DFT results

formula  system  method  remark  harmonic wavenumber (intensity-weighted mean) [cm-1]
amorphous SiO$_{2}$ with a surface OH density of 4.1 nm⁻²  band of the Si-O stretch of O bonded to Hf and Si (mixed with the C-C stretch of CH3 bonded to C; the higher in wavenumber of 2 such; 2 modes per cell) at the reacting site after the step O-H* + (O)2Hf(NEtMe)2* → (O)3Hf(NEtMe)* + HNEtMe (earlier: Hf(NEtMe)4 binds at O-H and loses NEtMe as HNEtMe, then the grafted group loses NEtMe as HNEtMe to another O-H), 1.5 nm² cell  DFT-PBEsol  such values missed their lab check in r2SCAN+rVV10; one small patch, and a learned potential made the glass; the product may have lower forms  1053